compound, space group, case, functional, volume per atom [A^3/atom]
Ir3In2Al, P4/mmm, +1.2% equibiaxial strain in (001), r2SCAN+SOC, 16
SrPtO3, P6322, -, rMS-RPBEl, 16
ZrAuAl, Cmcm, -, PET-OMat-S (machine-learned potential), 18
BaFeRhP2, I-4m2, [001] axis strained uniaxially by +0.5%, DFT (r2SCAN), 19